First-principles data

Crystal  Case  Functional  Remark  Reactant-state energy measured from the separated neutral dangling bond, H₂ in vacuum and a hole at the valence band maximum of silicon [eV]  Energy of the transition state with respect to a lone neutral dangling bond, a free H₂ molecule and a hole at the Si VBM [eV]  E_FS relative to isolated DB⁰ + H₂(g) + h⁺ at the Si VBM [eV]
SiO₂ on Si(001), model 2  Si dangling bond (backed by three Si, a model of the Pb1 centre) near the interface, 1.1 Å into the Si from interface 2, total charge +1, reaction: Si-H + H in a bond of the channel → bare Si + H2  DFT-r2SCAN  one path at one site in one model; the same calculation in HSE06 missed its lab check  -0.06  0.81  0.30